First-principles data

r²SCAN+rVV10 predicts that KBa₃Cu₃P₃ [R3m, No. 160] has a volume per atom of 27 Å^3/atom.

r2SCAN gives Zr₅Al₃N [P6₃/mcm, No. 193] a volume per atom of 18 Å^3/atom.

r²SCAN+rVV10 gives NiPdP₄ [P2₁/c, No. 14] a volume per atom of 15 Å^3/atom.

r²SCAN+rVV10 gives Sc₃Nb₃Os₈Sn₂ [Pm3̄m, No. 221] a volume per atom of 16 Å^3/atom.

r²SCAN+rVV10 predicts that Ge₂ClF₃ [P2₁2₁2₁, No. 19] has a volume per atom of 18 Å^3/atom.

r2SCAN predicts that PbGe12Si11O48 [C2] has a volume per atom of 13 Å^3/atom.

r2SCAN gives Ti2Tl2N [P63/mmc] a volume per atom of 17 Å^3/atom.

r2SCAN predicts that Ni₆BiSb₅ [P6̄2m, No. 189] has a volume per atom of 17 Å^3/atom.

r2SCAN predicts that Ti2FeAl3 [R-3m] has a volume per atom of 15 Å^3/atom.

r²SCAN+rVV10 predicts that LaTh₂SbTe₂ [P3̄m1, No. 164] has a volume per atom of 32 Å^3/atom.

r²SCAN+rVV10 gives RbRa₂₇In₂₄OSe₁₉ [Cm, No. 8] a volume per atom of 36 Å^3/atom.

r2SCAN gives MgZnWO₅ [C2/m, No. 12] a volume per atom of 14 Å^3/atom.